Q: What does MS-PBEl give for a neutral native N interstitial in orthorhombic TiW3N4 in Imm2, orthorhombic (32-site supercell)?
A: The electronic DOS in a window of about ±0.4 eV centered on the Fermi energy is 0.335 states/eV per atom.

Task: estimate the r²SCAN+D3(BJ) result for Hf substituting for In (7-fold site) in Pd3In7 in Im-3m (1 in 28).
Answer: electronic DOS in a window of about ±0.4 eV centered on the Fermi energy 0.240 states/eV per atom

Task: estimate the SOGGA result for tetragonal PtPd3Ni4 in I4/mmm, tetragonal.
Answer: electronic DOS in a window of about ±0.4 eV centered on the Fermi energy 1.542 states/eV per atom, spin polarisation of the electronic states near the Fermi level -51.63 % and maximum site-projected spin moment 0.778 μ_B

Task: estimate the GGA-PBEsol result for a neutral vacancy on the Ge sublattice (site 1 of 8) in monoclinic Sn5Ge8Si in Cm, monoclinic (42-site supercell).
Answer: electronic DOS in a window of about ±0.4 eV centered on the Fermi energy 0.188 states/eV per atom

Q: What does r²SCAN give for hexagonal Pt2Ni12Si7 in P-6, hexagonal?
A: The electronic DOS in a window of about ±0.4 eV centered on the Fermi energy is 0.414 states/eV per atom.

Q: What does HSE give for an In dopant on a Ge site in tetragonal ZrCuGe in I4/mmm, tetragonal (substituted fraction x = 1/10)?
A: The electronic DOS in a window of about ±0.4 eV centered on the Fermi energy is 0.277 states/eV per atom.

Q: What does r²SCAN-L give for W2Pd12InGa in I4/mmm?
A: The electronic DOS in a window of about ±0.4 eV centered on the Fermi energy is 0.678 states/eV per atom and the ΔE_mix vs. P4/mmm WPd6In and P4/mmm WPd6Ga is 4.056 meV per atom.

Q: What does vdW-DF3-opt1 give for tetragonal CaLa2Cu2O6 in I4/mmm, tetragonal?
A: The electronic DOS in a window of about ±0.4 eV centered on the Fermi energy is 0.152 states/eV per atom.

Task: estimate the r²SCAN result for a Zr dopant on a Sc site in rhombohedral Sc2Hf2Co3 in R-3m, rhombohedral (substituted fraction x = 1/8).
Answer: electronic DOS in a window of about ±0.4 eV centered on the Fermi energy 0.526 states/eV per atom

Task: estimate the HSE12 result for a neutral vacancy on the Cu sublattice in tetragonal Ti2MnRh2CuGa2 in P-4m2, tetragonal (32-site supercell).
Answer: electronic DOS in a window of about ±0.4 eV centered on the Fermi energy 0.222 states/eV per atom

Q: What does LDA give for ZrNb5Ir2 in P-4m2?
A: The electronic DOS in a window of about ±0.4 eV centered on the Fermi energy is 0.737 states/eV per atom.

Task: estimate the HSE result for a P dopant on a Si site (next to 1 Si and 3 Sn) in rhombohedral Si2GeSn in R-3m, rhombohedral (substituted fraction x = 1/16).
Answer: electronic DOS in a window of about ±0.4 eV centered on the Fermi energy 0.166 states/eV per atom

Task: estimate the r²SCAN result for monoclinic Ta2NbW3C6 in Cm, monoclinic.
Answer: electronic DOS in a window of about ±0.4 eV centered on the Fermi energy 0.497 states/eV per atom

Task: estimate the GGA-PBEsol result for an Al dopant on a Si site in A15 W3Si in Pm-3n, cubic (substituted fraction x = 1/8).
Answer: electronic DOS in a window of about ±0.4 eV centered on the Fermi energy 0.434 states/eV per atom

Q: What does r²SCAN give for a neutral vacancy on the Ni sublattice (next to 4 Ni, 6 Pt and 2 V) in orthorhombic VPt5Ni6 in Immm, orthorhombic (36-site supercell)?
A: The electronic DOS in a window of about ±0.4 eV centered on the Fermi energy is 1.242 states/eV per atom.

Q: What does SOGGA give for a Ni dopant on an Ir site in cubic TiFeIrIn in F-43m, cubic (substituted fraction x = 1/8)?
A: The electronic DOS in a window of about ±0.4 eV centered on the Fermi energy is 0.439 states/eV per atom, the spin polarisation of the electronic states near the Fermi level is 6.41 %, the cell spin magnetic moment is 1.265 μ_B and the maximum site-projected spin moment is 0.289 μ_B.

Q: What does BEEF-vdW give for a vanadium dopant on a Cu site in orthorhombic copper germanium selenide in Imm2, orthorhombic (substituted fraction x = 1/10)?
A: The electronic DOS in a window of about ±0.4 eV centered on the Fermi energy is 0.216 states/eV per atom, the spin polarisation of the electronic states near the Fermi level is 14.00 %, the cell spin magnetic moment is 2.083 μ_B and the maximum site-projected spin moment is 2.000 μ_B.

Task: estimate the GGA-PBEsol result for Hg substituting for Al in Pt2CuAl in P4/mmm (1 in 8).
Answer: electronic DOS in a window of about ±0.4 eV centered on the Fermi energy 0.241 states/eV per atom

Task: estimate the SOGGA result for an Al dopant on a Si site in monoclinic Hf2IrSi2 in C2/m, monoclinic (substituted fraction x = 1/12).
Answer: electronic DOS in a window of about ±0.4 eV centered on the Fermi energy 0.354 states/eV per atom

Q: What does HSE give for triclinic HfZr5C5 in P-1, triclinic?
A: The electronic DOS in a window of about ±0.4 eV centered on the Fermi energy is 0.246 states/eV per atom.

Q: What does AM05+U give for orthorhombic LaTiO3 in Pnma?
A: The electronic DOS in a window of about ±0.4 eV centered on the Fermi energy is 0.475 states/eV per atom.

Task: estimate the HSE result for a Zr dopant on a Sc site (next to 8 Al) in orthorhombic Sc4AgAl3 in Pmmm, orthorhombic (substituted fraction x = 1/16).
Answer: electronic DOS in a window of about ±0.4 eV centered on the Fermi energy 0.486 states/eV per atom

Q: What does GGA-PBEsol give for neutral antisite Hf on the Ru sublattice in cubic HfRu3C in Pm-3m, cubic (40-site supercell)?
A: The electronic DOS in a window of about ±0.4 eV centered on the Fermi energy is 0.375 states/eV per atom.

Q: What does GGA-PBEsol give for a Ge dopant on an In site (site 2 of 3) in tetragonal Ag2In5 in I4/mmm, tetragonal (substituted fraction x = 1/25)?
A: The electronic DOS in a window of about ±0.4 eV centered on the Fermi energy is 0.385 states/eV per atom.